compound  symmetry  method  result
InAs₃O₆  P-1  r²SCAN  total magnetic moment per atom 0.00 μB/atom
SnW₅Ta₆Sb  P4mm  GGA-PBEsol  density 15.91 g/cm^3; signed distance to the hull of all other phases (positive above) 65 meV per atom; density of states at the Fermi energy 0.59 per eV per atom
Ga₂ScAu₂AgO₆  C2/m  G0W0 with spin-orbit coupling  calculated E_gap 2.18 eV
CaY2MgAl2Hf2O12  I-42d  r²SCAN  formation enthalpy -3.60 eV/atom
RhEr₂Si₃  Fddd  r²SCAN  density 7.71 g/cm^3; signed distance to the hull of all other phases (positive above) 12 meV per atom; density of states at the Fermi energy 0.24 per eV per atom
AlHg₂LiO₄  P2/c  PBEsol, with faces that a learned potential relaxed and DFT didn't  formation energy of a 5 nm nanoparticle from MLIP-relaxed slabs (no DFT relaxation) -1.404 eV/atom
WTaCsN₄  R-3m  r²SCAN+rVV10  total magnetic moment per atom 0.00 μB/atom
Ba₃(BO₃)₂ (barium orthoborate)  R-3c  r²SCAN  density 4.97 g/cm^3; signed distance to the hull of all other phases (positive above) 7 meV per atom; energy of cohesion 6.25 eV/atom
CsB₄O₆  R-3  r²SCAN, Reuss's bound at 300 K  bulk modulus in the Reuss approximation at T = 300 K from the r2SCAN meta-GGA 33.1 GPa
Cd₉Te₇Se₂  P-4m2  r²SCAN+rVV10  shear modulus μ 13 GPa; Young's modulus 35 GPa
NaInP2S6  R3  the study of doping limits (r²SCAN+rVV10, against HSE06's band edges)  p-type Fermi-level pinning energy above the valence-band maximum 0.94 eV; n-type doping limit below the CBM 0.73 eV; doping limit (lesser of n-type and p-type) 0.73 eV
MgSrTe₂  P3m1  r²SCAN+rVV10  V/N 36.0 Å³/atom